Calculated properties

| compound | symmetry | case | method | remark | result |
|---|---|---|---|---|---|
| TiPdSi | Pnma | (210) surface | PET-MAD, on structures that it relaxed and DFT didn't | on (210), C next to Pd, Si and Ti, O to Si and Ti | energy barrier for CO(ads) dissociation from a machine learning force field (MLFF), with structures optimised by the same model 1.43 eV; transition-state energy for CO dissociation (MLIP energies and geometries) -0.28 eV; CO dissociation final-state energy E$_{FS}$ (adjacent fragments, ML potential energies and geometries) -2.26 eV |
| Pb$_{15}$CdTe$_{16}$ | Im-3m, cubic | - | HSEsol | - | enthalpy of formation -0.4 eV per atom |
| CaB2O4 | Pbcn | (001) surface | r²SCAN | - | surface energy per unit area 0.4 J m⁻² |
| HoSeBr | Pmmn | - | HSE06+D3 | - | volume 29 Å3/atom |
| LaNdTe3 | Pnma | - | r2SCAN+rVV10 | - | bulk modulus B 54 GPa |
| V$_{5}$GeSi$_{2}$ | I4/mcm, tetragonal | (102) surface plane | r²SCAN | - | surface energy per unit area 2.5 J m⁻² |
| Ta$_{2}$Be$_{3}$Al | P6$_{3}$/mmc, hexagonal | - | r²SCAN | - | volume 12 Å3/atom |
| ZrTi$_{2}$C$_{2}$ | R-3m, rhombohedral | - | DFT-LDA | - | bulk modulus B 158 GPa |